| Compound | Theory | Remark | log10 of the upper limit to the high-pressure-limit rate constant (s⁻¹) at 200 °C | log10 of the upper limit to the high-pressure-limit rate constant (s⁻¹) at 300 °C | log10 of the upper limit to the high-pressure-limit rate constant (s⁻¹) at 400 °C |
|---|---|---|---|---|---|
| gas-phase reaction ZnCpMe → ZnCp + Me | a collision-limit estimate on ωB97M-V//PBE0-D3(BJ) | not checked against measurements | -15.9 | -10.0 | -5.8 |
| the gas-phase reaction [Be(OMe)2]2 → 2 Be(OMe)2 | a collision-limit estimate on r²SCAN-D4//PBE0-D3(BJ) | not checked against measurements | -4.9 | -0.4 | 2.8 |
| the gas-phase reaction GaMe2(GeH3) → GaMe2 + GeH3 | a collision-limit estimate on ωB97M(2)//PBE0-D3(BJ) | not checked against measurements | -13.9 | -8.5 | -4.6 |
| the gas-phase reaction YCp2Br → YCp2 + Br | a collision-limit estimate on PBE0-D3(BJ) | not checked against measurements | -35.4 | -26.3 | -19.9 |